Computed values

[optB88-vdW//r²SCAN+rVV10] NH2/OH/NH-terminated amorphous Si2N2O (1.7, 3.4 and 3.4 groups/nm², respectively), reaction N-H* + Hf(OtBu)4 → N-Hf(OtBu)3* + tBuOH (Hf(OtBu)4 = tetrakis(tert-butoxo)hafnium), 1.18 nm² of surface per supercell (remark: r2SCAN+rVV10 missed its lab check on barriers; crowded by its periodic images; its edge-sharing tetrahedra may be unusually reactive; one patch of a glass that a learned potential made; the slab has a lower form): E_TS relative to the separated reactants = -0.96 eV
[rev-vdW-DF2//r²SCAN+rVV10] GaN(0001) surface terminated by OH on three quarters of the top Ga and by H2O on the remaining quarter, reaction MoCl5 → MoCl5* (in which the surface's O-H bond parts), 1.05 nm² of surface per supercell (remark: r2SCAN+rVV10 missed its lab check on barriers; from a constrained structure, not a true saddle; the polar slab has an unscreened field; the slab has a lower form): E_TS relative to the separated reactants = -0.38 eV
[ωB97M-V//r²SCAN+rVV10] hydroxylated monoclinic ZrO2(-111), with 4.5 bridging OH per nm², reaction Si(nPr)(OMe)3 → Si(nPr)(OMe)2* + OMe* (with one of the surface's OH pulled off it and onto the Si; Si(nPr)(OMe)3 = trimethoxy(propyl)silane), 1.33 nm² cell (remark: r2SCAN+rVV10 missed its lab check on barriers; a higher saddle may lie on the way): E_TS relative to the separated reactants = -1.78 eV
[optB88-vdW//r²SCAN+rVV10] amorphous HfO2 with 6.7 OH per nm², reaction Hf(NMe2)4 → HfC8H24N4(H)* (in which the surface's O-H bond parts, with what it took from the surface in brackets; Hf(NMe2)4 = tetrakis(dimethylamido)hafnium) at a full inhibitor layer of imidazole (bound by imidazole + OH* → C3H3N2* + H2O; 3.3 per nm²), 1.19 nm² cell (remark: not checked against measurements; from a constrained structure, not a true saddle; one patch of a glass that a learned potential made; the true top may be higher): E_TS relative to the separated reactants = -1.39 eV
[optB88-vdW//r²SCAN+rVV10] amorphous Si3N4 with 4.3 NH2 and 4.3 NH per 100 Å² of surface, reaction [C8H17O3P]H* + HfCp(NMe2)3 → [C8H17O3P]Hf(C5H5)(NMe2)2* + HNMe2 (HfCp(NMe2)3 = (cyclopentadienyl)tris(dimethylamido)hafnium) at a full inhibitor layer of octylphosphonic acid (bound by OctPO3H2 + NH2* → PC8H18O3* + NH3; 4.3 per nm²), 1.16 nm² of surface per supercell (remark: not checked against measurements; from a constrained structure, not a true saddle; its edge-sharing tetrahedra may be unusually reactive; one patch of a glass that a learned potential made; the slab has a lower form): E_TS relative to the separated reactants = 5.07 eV, transition-state energy relative to the adsorbed state = 5.96 eV
[optB88-vdW//r²SCAN+rVV10] bare W(110), reaction Hf(NEtMe)4 → C12H31HfN4* + H* (by C-H scission; Hf(NEtMe)4 = tetrakis(ethylmethylamido)hafnium) at a full inhibitor layer of aniline (bound by aniline → C6H6N* + ½ H2; 2.7 per nm²), 1.48 nm² cell (remark: not checked against measurements): E_TS relative to the separated reactants = -0.19 eV, transition-state energy relative to the adsorbed state = 1.04 eV, TS energy on the inhibited surface relative to that on the uninhibited surface, each at its best site = 2.53 eV
[optB88-vdW//r²SCAN+rVV10] clean (0001) surface of ruthenium, reaction Si(OH)(OtBu)3 → C12H27O4Si* + H* (by O-H scission; Si(OH)(OtBu)3 = tris(tert-butoxy)(hydroxy)silane) at a full inhibitor layer of aniline (bound by aniline → C6H6N* + ½ H2; 1.9 per nm²), 1.57 nm² of surface per supercell (remark: not checked against measurements): E_TS relative to the separated reactants = -0.78 eV, transition-state energy relative to the adsorbed state = 0.94 eV, TS energy on the inhibited surface relative to that on the uninhibited surface, each at its best site = 0.31 eV, E(adsorbed products) − E(separated reactants) = -1.58 eV
[optB88-vdW//r²SCAN+rVV10] bare amorphous Al2O3 surface, reaction Mo(PhEt)2 → Mo(PhEt)* + PhEt (Mo(PhEt)2 = bis(ethylbenzene)molybdenum), 1.11 nm² of surface per supercell (remark: r2SCAN+rVV10 missed its lab check on barriers; a lower path may exist; from a constrained structure, not a true saddle; one patch of a glass that a learned potential made): E_TS relative to the separated reactants = -0.74 eV
[HSE06-D3(BJ)//r²SCAN+rVV10] OH-terminated amorphous SiO2 (4.1 OH nm⁻²), reaction O-H* + RuCpEt(CO)2 → O-Ru(C5H5)(CO)2* + C2H6 (RuCpEt(CO)2 = dicarbonyl(cyclopentadienyl)(ethyl)ruthenium) at a full inhibitor layer of acetic acid (bound by AcOH + OH* → C2H3O2* + H2O; 3.4 per nm²), 1.45 nm² of surface per supercell (remark: not checked against measurements; a higher saddle may lie on the way; a spectator ligand has slipped on or left its metal; an unconfirmed saddle; one patch of a glass that a learned potential made; the slab has a lower form): E_TS relative to the separated reactants = 2.80 eV, transition-state energy relative to the adsorbed state = 3.56 eV, TS energy on the inhibited surface relative to that on the uninhibited surface, each at its best site = 2.74 eV
[optB88-vdW//r²SCAN+rVV10] clean (100)-oriented TiN surface, reaction [C8H18O3P]* + Mo(CO)6 → [C8H18O3P]Mo(CO)5* + CO at a full inhibitor layer of octylphosphonic acid (bound by OctPO3H2 → PC8H18O3* + ½ H2; 5.0 per nm²), less one molecule per cell,, 1.78 nm² of surface per supercell (remark: not checked against measurements; from a constrained structure, not a true saddle): E_TS relative to the separated reactants = 3.02 eV, transition-state energy relative to the adsorbed state = 3.71 eV
[r²SCAN+rVV10] clean (100)-oriented TiC surface, reaction [C4H9S]* + Ru(EtCp)2 → EtCp* + [C4H9S]Ru(EtCp) (Ru(EtCp)2 = bis(ethylcyclopentadienyl)ruthenium) at a full inhibitor layer of butanethiol (bound by BuSH → C4H9S* + H*; 2.5 per nm²), 1.21 nm² of surface per supercell (remark: not checked against measurements; from a constrained structure, not a true saddle): E_TS relative to the separated reactants = 2.40 eV, transition-state energy relative to the adsorbed state = 3.43 eV
[r²SCAN+rVV10] clean β-Mo2N-type tetragonal W2N(001), reaction Ru(tmm)(CO)3 → Ru(tmm)(CO)2* + CO* (Ru(tmm)(CO)3 = tricarbonyl(trimethylenemethane)ruthenium), 1.46 nm² of surface per supercell (remark: this method missed its lab check on barriers; an unconfirmed saddle; the saddle may be that of another motion; the slab has a lower form): E_TS relative to the separated reactants = -4.52 eV
[optB88-vdW//r²SCAN+rVV10] clean (100) surface of copper, reaction [C4H9S]* + Hf(NMe2)4 → NMe2* + [C4H9S]Hf(NMe2)3* (Hf(NMe2)4 = tetrakis(dimethylamido)hafnium) at a full inhibitor layer of butanethiol (bound by BuSH → C4H9S* + ½ H2; 5.9 per nm²), 1.01 nm² of surface per supercell (remark: not checked against measurements; a higher saddle may lie on the way; a surface atom is drawn up, over an unknown barrier; an inhibitor lifts off the surface, over an unknown barrier; from a constrained structure, not a true saddle; includes a rearrangement of the surface; the top may be a constrained point on the way into the layer): E_TS relative to the separated reactants = 1.39 eV
[RPBE//r²SCAN+rVV10] clean (111) surface of iridium, reaction MoF6 → MoF5* + F*, 1.02 nm² of surface per supercell (remark: r2SCAN+rVV10 missed its lab check on barriers; a higher saddle may lie on the way; the saddle may be that of another motion): E_TS relative to the separated reactants = 1.29 eV
[optB88-vdW//r²SCAN+rVV10] clean (0001) surface of cobalt, reaction CoCp(CO)2 → Co(CO)2* + C5H5* (CoCp(CO)2 = dicarbonyl(cyclopentadienyl)cobalt) at a full inhibitor layer of butanethiol (bound by BuSH → C4H9S* + ½ H2; 6.1 per nm²), 1.47 nm² of surface per supercell (remark: not checked against measurements; the inhibitors move aside, over an unknown barrier; the top may be a constrained point on the way into the layer): E_TS relative to the separated reactants = 3.63 eV, TS energy on the inhibited surface relative to that on the uninhibited surface, each at its best site = 5.71 eV
[optB88-vdW//r²SCAN+rVV10] bare Mo(110), reaction Si(OH)(OtBu)3 → Si(OH)(OtBu)2* + OtBu* (Si(OH)(OtBu)3 = tris(tert-butoxy)(hydroxy)silane) at a full inhibitor layer of aniline (bound by aniline → C6H6N* + ½ H2; 2.6 per nm²), 1.54 nm² cell (remark: not checked against measurements; from a constrained structure, not a true saddle): E_TS relative to the separated reactants = 3.82 eV, transition-state energy relative to the adsorbed state = 4.99 eV, TS energy on the inhibited surface relative to that on the uninhibited surface, each at its best site = 5.34 eV